Calculated properties

Task: estimate the TASK result for an O vacancy with added F near the SiO2/Si(001) interface (model 3) (0.3 Å from interface 1 on the Si side) (remark: one site in one model; a metastable level in HSE06; the same calculation in HSE06 missed its lab check).
Answer: energy of the +1/0 charge transition level above the valence-band maximum of silicon 0.68 eV and energy of the 0/-1 charge transition level above the valence-band maximum of silicon 0.71 eV